First-principles data

With DFT-PBEsol, we obtain for a monoclinic Zr$_{2}$YCa$_{3}$N$_{6}$(010) slab (space group C2/m, monoclinic) (t$_{film}$ = 10.0 Å) an E$_{vac}$ − E$_{F}$ of 3.8 eV.
Calculations on the point defect $\mathrm{Ti_{Zr}}$ (q = 0) in tetragonal Ni$_{4}$TiZr$_{2}$Sb$_{4}$ (space group I-42m, tetragonal) (periodic cell with 33 atoms) with DFT-r2SCAN yield a calculated max. energy gap near E$_{F}$ of 0.657 eV and a calculated E$_{LUMO}$ − E$_{HOMO}$ of 0.657 eV.
Calculations on a tetragonal ZnNiBaAs$_{2}$(100) slab (space group I-4m2, tetragonal) (t$_{film}$ = 8.2 Å) with SevenNet-l3i5 (machine-learned potential) yield a surface energy σ of 0.3 J/m2.
Calculations on the point defect $\mathrm{Li_{i}}$ (q = 0) in orthorhombic AuScO$_{3}$ (space group Cmmm, orthorhombic) (periodic cell with 30 atoms) with DFT-PBEsol yield a net μ$_{spin}$ per cell of 1 μ_B and a largest single-site spin moment (m$_{max}$) of 0.417 μ_B.